First-principles data

Rh2 Si1 in No. 62, structure type Co2Si, b < a < c, shear plane (101), shear direction [010], all other σ_ij = 0 by r²SCAN => separation of the rhodium–silicon neighbours most extended by the load when sheared to 0% strain 2.480 angstrom, separation of the rhodium–silicon neighbours most extended by the load when sheared to 1.4% strain 2.499 angstrom, separation of the rhodium–silicon neighbours most extended by the load when sheared to 3.5% strain 2.532 angstrom, separation of the rhodium–silicon neighbours most extended by the load when sheared to 7% strain 2.602 angstrom, separation of the rhodium–silicon neighbours most extended by the load when sheared to 10.5% strain 2.709 angstrom, separation of the rhodium–silicon neighbours most extended by the load when sheared to 12.2% strain 2.799 angstrom